LAK + defect scattering theory run on CuAl (C2/m), H at a vacancy of Cu near Cu on Al's site, replacing one 4i Al atom whose nearest neighbor is Cu at 2.43 Å, cell with β = 125° (remark: not checked against measurements) finished: residual resistivity in the dilute limit (averaged over directions) = 8.09 μΩ cm per at.%
HSE06-D3(BJ)//r2SCAN+rVV10 run on OH-functionalized Si(100)-(2×1) with one OH/H pair on each dimer, identically oriented throughout the row, reaction O-H* + Zr(NMe2)4 → O-Zr(NMe2)3* + HNMe2 (first ligand exchange), 1.18 nm² cell (remark: not checked against measurements; other bonds change too) finished: reaction energy (from the separated reactants to the separated products) = -1.75 eV, reaction energy (from the separated reactants to the adsorbed products, before desorption) = -2.92 eV, desorption energy of the gaseous product = 1.17 eV
LAK on r2SCAN geometries run on amorphous 2:3:1 indium-gallium-zinc oxide, Ga atom (bonded to 4 O; to 5 O without the defect; 3.99 Å from the defect) at an O vacancy (charge +2; the missing O was bonded to 1 In and 2 Ga; nearest metals Ga at 1.9 Å, Ga at 2.3 Å, In at 2.5 Å, In at 3.0 Å and Ga at 3.2 Å) (remark: such values missed their lab check; a learned potential made the glass) finished: quadrupole coupling C_Q of ⁷¹Ga = -21.3 MHz
rev-vdW-DF2 run on α-cristobalite SiO2(101) surface with 4.9 single silanol groups per nm², band of the Si-O stretch of OH bonded to Si (mixed with the motion of the slab's own bonds; the higher in wavenumber of 2 such; 2 modes per cell) at the reacting site after the step O-SiMe3* + SiCl4 → O-SiCl3* + SiMe3Cl (earlier: SiMe3(NMe2) binds at O-H and loses NMe2 as HNMe2), 1.6 nm² cell (remark: such values missed their lab check in r2SCAN+rVV10; the product may have lower forms) finished: harmonic wavenumber (intensity-weighted mean) = 961 cm-1
r2SCAN + T-matrix and Boltzmann transport run on sphalerite zinc selenide, arsenic replacing zinc, charge +1, no free-carrier scattering, 1e20 defects/cm³ (remark: this method missed its lab check on dopants that give free carriers; the defect's scattering is probably a little low) finished: lattice thermal conductivity at 200 K = 14.9 W/(m K), lattice thermal conductivity at 400 K = 8.48 W/(m K), lattice thermal conductivity at 600 K = 5.81 W/(m K)
r²SCAN run on amorphous In2O3, In atom (with a share of the trapped electrons; neighbours O at 2.03, 2.18 and 2.26 Å; nearest metal In at 2.77 Å; 2.91 Å from the defect) at interstitial H (charge -1; as a hydroxyl; nearest metals In at 2.7 Å, In at 2.8 Å, In at 2.9 Å, In at 3.2 Å and In at 3.7 Å) (remark: such values missed their lab check, which had only other elements; a learned potential made the glass; metals trap two of the electrons, and in HSE06 such forms are almost never as stable as charge +1) finished: quadrupole coupling C_Q of ¹¹⁵In = -398 MHz, field-gradient asymmetry η = 0.70
optB88-vdW on rev-vdW-DF2 geometries run on bare tetragonal SrTiO3(001), SrO-ended, ordered monolayer of the alcohol C4H10O (R-OH → RO* + H*, R = butyl, H* on a surface anion), 3.3 molecules per nm², 1 per cell (remark: this kind of calculation missed its lab check; such changes were mostly too negative) finished: change in work function on coating (the step in the vacuum level, with no band bending) = 1.17 eV
r²SCAN run on Al3Hf (I4/mmm), suspended 0.62 nm diameter [100]-oriented nanowire, D022 structure, 7 atoms per repeat, as Al5Hf2 (remark: not checked against measurements; magnetic here, unlike the bulk, perhaps spuriously) finished: excess energy over the bulk crystal (0 K, surplus atoms referred to Hf metal) = 1.437 eV/atom, excess energy per nominal surface area (0 K, surplus atoms referred to Hf metal) = 2.11 J/m²